DFT results

We ran DFT-r2SCAN on LaYb2N3 in P4mm and found that its formation energy from the elements is -1.49 eV/atom.

We ran DFT-r2SCAN on ZrTiGe2N5 in Cmcm and found that its formation energy from the elements is -0.67 eV/atom.

When SrCa2In2N4 in Pnnm is calculated with DFT-r2SCAN, the formation energy from the elements is -0.59 eV/atom.

When Y2AlO4 in I4/mmm is calculated with DFT-r2SCAN, the formation energy from the elements is -3.33 eV/atom.

We ran DFT-r2SCAN on YTa3N6 in P21/c and found that its formation energy from the elements is -1.43 eV/atom.

We ran DFT-r2SCAN on CaHfO in Pmmn (spin polarisation off) and found that its formation energy from the elements is -2.08 eV/atom.

We ran HSEsol on RbPaS3 in I4/mcm and found that its formation energy from the elements is -1.74 eV/atom.

We ran DFT-r2SCAN on VPt2Al3 in P-3m1 and found that its formation energy from the elements is -0.88 eV/atom.

We ran DFT-r2SCAN on Ni3GaAl3 in Ia-3d and found that its formation energy from the elements is -0.59 eV/atom.

We ran DFT-r2SCAN on Sc3AlCrN5 in R3m and found that its formation energy from the elements is -1.74 eV/atom.

When Co2Sb2O5 in Pbam is calculated with r²SCAN+U+rVV10, the formation energy from the elements is -1.26 eV/atom.

We ran DFT-r2SCAN on palladium aluminate (PdAl2O4) in C2/m and found that its formation energy from the elements is -2.48 eV/atom.

We ran DFT-r2SCAN on Ba2CuSe3 in Pnma and found that its formation energy from the elements is -1.61 eV/atom.

When Er2Al3N5 in P2/m is calculated with DFT-r2SCAN, the formation energy from the elements is -1.55 eV/atom.

We ran r²SCAN+rVV10 on Au4PCl in P-1 and found that its formation energy from the elements is -0.15 eV/atom.

We ran DFT-r2SCAN on LiMgGeOsO6 in Pnn2 and found that its formation energy from the elements is -1.88 eV/atom.